* CH3C(C)C(CH)CH2* + O* → CH3C(C)C(C)CH2* + OH* step on the (10-15) surface of Ru: RPBE//rev-vdW-DF2 (remark: not checked against measurements) reaction energy (each species adsorbed separately) -0.50 eV